Simulation summary

With r2SCAN+U and HSE06, we obtain for CaNi3(CO3)4 (R32) a largest thickness-shear coupling k² of 5.0 %, a maximum effective transverse piezoelectric stress constant of a clamped thin film of 0.68 C/m² and a max. energy harvesting FoM of 6.6 GPa.
Calculations on NaSnN (P63mc, No. 186) with r2SCAN+rVV10 and r2SCAN yield a largest thickness-shear coupling k² of 7.6 %, a maximum effective transverse piezoelectric stress constant of a clamped thin film of 0.47 C/m² and a max. energy harvesting FoM of 1.9 GPa.
With r2SCAN+rVV10 and r2SCAN, we obtain for K3MoO(SH)S3 (Pmn21, No. 31) a largest thickness-shear coupling k² of 0.9 %, a maximum effective transverse piezoelectric stress constant of a clamped thin film of 0.10 C/m² and a max. energy harvesting FoM of 0.21 GPa.
With r²SCAN, we obtain for lutetium disilicate (P43212, No. 96) a largest thickness-shear coupling k² of 0.0 %, a maximum effective transverse piezoelectric stress constant of a clamped thin film of 0.08 C/m² and a max. energy harvesting FoM of 0.1 GPa.
Calculations on Cu4ZnFeGe2S8 (Amm2) with r2SCAN and HSE06 yield a largest thickness-shear coupling k² of 0.0 %, a maximum effective transverse piezoelectric stress constant of a clamped thin film of 0.05 C/m² and a max. energy harvesting FoM of 0.04 GPa.
With r²SCAN, we obtain for BiCu3S3 (P212121, No. 19) a largest thickness-shear coupling k² of 2.2 %, a maximum effective transverse piezoelectric stress constant of a clamped thin film of 0.23 C/m² and a max. energy harvesting FoM of 0.46 GPa.
With r2SCAN+rVV10 and r2SCAN, we obtain for Mg3Ga2Se6 (R3, No. 146) a largest thickness-shear coupling k² of 2.4 %, a maximum effective transverse piezoelectric stress constant of a clamped thin film of 0.23 C/m² and a max. energy harvesting FoM of 0.72 GPa.
Calculations on tetragonal dizinc titanate with r²SCAN yield a largest thickness-shear coupling k² of 0.0 %, a maximum effective transverse piezoelectric stress constant of a clamped thin film of 0.03 C/m² and a max. energy harvesting FoM of 0 GPa.
With r2SCAN+U and HSE06, we obtain for CaLaCrMoO6 (Pc) a largest thickness-shear coupling k² of 0.2 %, a maximum effective transverse piezoelectric stress constant of a clamped thin film of 0.28 C/m² and a max. energy harvesting FoM of 0.44 GPa.
With r²SCAN, we obtain for HgBeS2 (I-42d, No. 122) a largest thickness-shear coupling k² of 2.5 %, a maximum effective transverse piezoelectric stress constant of a clamped thin film of 0.36 C/m² and a max. energy harvesting FoM of 1.1 GPa.
Calculations on germanium(IV) sulfate (R3, No. 146) with r²SCAN yield a largest thickness-shear coupling k² of 2.2 %, a maximum effective transverse piezoelectric stress constant of a clamped thin film of 0.44 C/m² and a max. energy harvesting FoM of 3.1 GPa.
With r²SCAN, we obtain for CaGeSeO6 (P312, No. 149) a largest thickness-shear coupling k² of 0.2 %, a maximum effective transverse piezoelectric stress constant of a clamped thin film of 0.22 C/m² and a max. energy harvesting FoM of 0.5 GPa.
With r²SCAN, we obtain for ordered Ga0.5Al0.5P (R3m, No. 160) a largest thickness-shear coupling k² of 0.1 %, a maximum effective transverse piezoelectric stress constant of a clamped thin film of 0.07 C/m² and a max. energy harvesting FoM of 0.1 GPa.
With r2SCAN+rVV10 and r2SCAN, we obtain for ordered Mg0.5Cd0.5Te (Amm2, No. 38) a largest thickness-shear coupling k² of 0.3 %, a maximum effective transverse piezoelectric stress constant of a clamped thin film of 0.05 C/m² and a max. energy harvesting FoM of 0.04 GPa.
With r²SCAN, we obtain for Zn2Sn3O8 (P63mc, No. 186) a largest thickness-shear coupling k² of 0.9 %, a maximum effective transverse piezoelectric stress constant of a clamped thin film of 0.15 C/m² and a max. energy harvesting FoM of 0.25 GPa.
With r²SCAN, we obtain for Ca3ZnAl4O10 (Pca21) a largest thickness-shear coupling k² of 0.2 %, a maximum effective transverse piezoelectric stress constant of a clamped thin film of 0.14 C/m² and a max. energy harvesting FoM of 0.22 GPa.
Calculations on SrLaPS (R3m, No. 160) with r2SCAN+rVV10 and r2SCAN yield a largest thickness-shear coupling k² of 0.7 %, a maximum effective transverse piezoelectric stress constant of a clamped thin film of 0.22 C/m² and a max. energy harvesting FoM of 0.31 GPa.
With r²SCAN, we obtain for MgAl6O10 (Cm, No. 8) a largest thickness-shear coupling k² of 0.0 %, a maximum effective transverse piezoelectric stress constant of a clamped thin film of 0.08 C/m² and a max. energy harvesting FoM of 0.08 GPa.
Calculations on Na2ZnSi2O6 (Fdd2, No. 43) with r²SCAN yield a largest thickness-shear coupling k² of 10.1 %, a maximum effective transverse piezoelectric stress constant of a clamped thin film of 0.78 C/m² and a max. energy harvesting FoM of 9.7 GPa.
With r²SCAN, we obtain for CaHfV2O8 (I-4m2, No. 119) a largest thickness-shear coupling k² of 0.1 %, a maximum effective transverse piezoelectric stress constant of a clamped thin film of 0.22 C/m² and a max. energy harvesting FoM of 0.26 GPa.
Calculations on wurtzite beryllium telluride with r²SCAN yield a largest thickness-shear coupling k² of 1.0 %, a maximum effective transverse piezoelectric stress constant of a clamped thin film of 0.21 C/m² and a max. energy harvesting FoM of 0.6 GPa.
With r2SCAN+rVV10 and r2SCAN, we obtain for ZnInAlTe4 (I-4, No. 82) a largest thickness-shear coupling k² of 0.8 %, a maximum effective transverse piezoelectric stress constant of a clamped thin film of 0.17 C/m² and a max. energy harvesting FoM of 0.29 GPa.
With r²SCAN, we obtain for defect chalcopyrite zinc selenogallate a largest thickness-shear coupling k² of 0.1 %, a maximum effective transverse piezoelectric stress constant of a clamped thin film of 0.08 C/m² and a max. energy harvesting FoM of 0.1 GPa.
Calculations on MgTi2O5 (Cmc21) with r²SCAN yield a largest thickness-shear coupling k² of 1.5 %, a maximum effective transverse piezoelectric stress constant of a clamped thin film of 1.15 C/m² and a max. energy harvesting FoM of 2.6 GPa.
With r²SCAN, we obtain for SrSiTeO6 (P312, No. 149) a largest thickness-shear coupling k² of 1.0 %, a maximum effective transverse piezoelectric stress constant of a clamped thin film of 0.37 C/m² and a max. energy harvesting FoM of 1.6 GPa.
Calculations on gallium monosulfide (P-6m2, No. 187) with r2SCAN+rVV10 and r2SCAN yield a largest thickness-shear coupling k² of 0.5 %, a maximum effective transverse piezoelectric stress constant of a clamped thin film of 0.18 C/m² and a max. energy harvesting FoM of 0.4 GPa.
Calculations on Ca2Mg2GeSi (P4mm, No. 99) with r²SCAN yield a largest thickness-shear coupling k² of 0.0 %, a maximum effective transverse piezoelectric stress constant of a clamped thin film of 0.01 C/m² and a max. energy harvesting FoM of 0 GPa.
Calculations on BaSrZnP2 (Cmc21) with r2SCAN+rVV10 and r2SCAN yield a largest thickness-shear coupling k² of 27.0 %, a maximum effective transverse piezoelectric stress constant of a clamped thin film of 1.74 C/m² and a max. energy harvesting FoM of 15.4 GPa.
Calculations on vanadium(IV) oxyfluoride (P1, No. 1) with r2SCAN+U and HSE06 yield a largest thickness-shear coupling k² of 7.0 %, a maximum effective transverse piezoelectric stress constant of a clamped thin film of 0.40 C/m² and a max. energy harvesting FoM of 1.8 GPa.
With r2SCAN+rVV10 and r2SCAN, we obtain for Ba4Bi2O (I4mm, No. 107) a largest thickness-shear coupling k² of 2.5 %, a maximum effective transverse piezoelectric stress constant of a clamped thin film of 0.30 C/m² and a max. energy harvesting FoM of 0.5 GPa.
With r²SCAN, we obtain for AgZn2InS4 (I-42m, No. 121) a largest thickness-shear coupling k² of 1.6 %, a maximum effective transverse piezoelectric stress constant of a clamped thin film of 0.22 C/m² and a max. energy harvesting FoM of 0.6 GPa.
With r2SCAN+rVV10 and r2SCAN, we obtain for InGaTe3 (Cc, No. 9) a largest thickness-shear coupling k² of 1.0 %, a maximum effective transverse piezoelectric stress constant of a clamped thin film of 0.20 C/m² and a max. energy harvesting FoM of 0.35 GPa.